First-principles data

Calculations on the gas-phase reaction Al(OMe)3 → AlH(OMe)2 + HCHO with transition-state theory on ωB97M(2)//PBE0-D3(BJ) (remark: not checked against measurements; the saddle lies below the separated products) yield a log10 of the high-pressure rate constant in s⁻¹ (200 °C) of -8.5, a log10 of the high-pressure rate constant in s⁻¹ (300 °C) of -4.6 and a log10 of the high-pressure rate constant in s⁻¹ (400 °C) of -1.8.
Calculations on the gas-phase reaction Si(nPr)(OMe)3 → SiH(OMe)3 + propene with transition-state theory on PBE0-D3(BJ) (remark: not checked against measurements) yield a log10 of the high-pressure rate constant in s⁻¹ (200 °C) of -22.7, a log10 of the high-pressure rate constant in s⁻¹ (300 °C) of -16.5 and a log10 of the high-pressure rate constant in s⁻¹ (400 °C) of -12.1.
With transition-state theory on ωB97M-V, we obtain for the gas-phase reaction Zr(vinyl)4 → ZrH(vinyl)3 + C2H2 (remark: not checked against measurements; the saddle lies below the separated products) a log10 of the high-pressure rate constant in s⁻¹ (200 °C) of -4.6, a log10 of the high-pressure rate constant in s⁻¹ (300 °C) of -1.5 and a log10 of the high-pressure rate constant in s⁻¹ (400 °C) of 0.7.
With transition-state theory on CCSD(T)//PBE0-D3(BJ), we obtain for the gas-phase reaction MoHF3 → MoF2 + HF (remark: not checked against measurements; a large T1 diagnostic; the products need a change of spin) a log10 of the high-pressure rate constant in s⁻¹ (200 °C) of -16.7, a log10 of the high-pressure rate constant in s⁻¹ (300 °C) of -11.3 and a log10 of the high-pressure rate constant in s⁻¹ (400 °C) of -7.6.
Calculations on the gas-phase reaction SiH2I2 → SiHI + HI with transition-state theory on ωB97M(2)//ωB97M-V (remark: not checked against measurements; the saddle lies below the separated products) yield a log10 of the high-pressure rate constant in s⁻¹ (200 °C) of -13.3, a log10 of the high-pressure rate constant in s⁻¹ (300 °C) of -8.5 and a log10 of the high-pressure rate constant in s⁻¹ (400 °C) of -5.1.
Calculations on the gas-phase reaction Ta(O)Et3 → Ta(O)HEt2 + C2H4 with transition-state theory on ωB97M(2)//ωB97M-V (remark: not checked against measurements; the saddle lies below the separated products) yield a log10 of the high-pressure rate constant in s⁻¹ (200 °C) of -1.8, a log10 of the high-pressure rate constant in s⁻¹ (300 °C) of 0.6 and a log10 of the high-pressure rate constant in s⁻¹ (400 °C) of 2.3.
With transition-state theory on ωB97M-V//PBE0-D3(BJ), we obtain for the gas-phase reaction InMe2(OiPr) → InMe2(OH) + propene (remark: not checked against measurements) a log10 of the high-pressure rate constant in s⁻¹ (200 °C) of -14.3, a log10 of the high-pressure rate constant in s⁻¹ (300 °C) of -9.4 and a log10 of the high-pressure rate constant in s⁻¹ (400 °C) of -5.9.
Calculations on the gas-phase reaction Sn(vinyl)Cl3 → SnHCl3 + C2H2 with transition-state theory on CCSD(T)//PBE0-D3(BJ) (remark: not checked against measurements) yield a log10 of the high-pressure rate constant in s⁻¹ (200 °C) of -26.8, a log10 of the high-pressure rate constant in s⁻¹ (300 °C) of -19.7 and a log10 of the high-pressure rate constant in s⁻¹ (400 °C) of -14.7.